Calculated properties

F at the Σ9 symmetric tilt grain boundary with [11̄0] tilt axis and (114) habit plane in fcc Cu, lowest-energy site, one solute atom per 1.08 nm² by DFT (r2SCAN) → shortest F-Cu distance from the solute 2.26 Å, net atomic charge of the F solute (Bader) -0.76 e, Voronoi volume of the F solute 11.6 Å3